Simulation summary

According to HISS+SOC, GaAl4As2N3 (C2, #5) (at the lattice parameters of GaAl4P2N3) has a computed E_gap of 2.1 eV.